Computed values

When the (321) surface of Zr5Ga3 [I4/mcm] is calculated with r2SCAN meta-GGA, the work function is 3.9 eV. We ran r2SCAN meta-GGA on the (101) surface of Fe8Pt [I4/mmm] and found that its work function is 4.1 eV. We ran r2SCAN meta-GGA on a (110)-oriented surface of Pd$_6$CuGa$_2$ [No. 136] and found that its work function is 4.7 eV. We ran r2SCAN+rVV10 on a (110)-oriented surface of half-Heusler LuPdBi and found that its work function is 3.8 eV. When a (212)-oriented surface of YZrRu$_2$ [No. 123] is calculated with r2SCAN+rVV10, the work function is 3.4 eV. When a (10$\bar{1}$)-oriented surface of Ti$_4$TaMo [No. 12] is calculated with r2SCAN meta-GGA, the work function is 3.4 eV. When a (221)-oriented surface of HoAl$_3$ [No. 221] is calculated with r2SCAN meta-GGA, the work function is 3.9 eV. We ran r2SCAN meta-GGA on a (21$\bar{3}$2)-oriented surface of Y$_5$Ga$_3$ [No. 193] and found that its work function is 3.3 eV.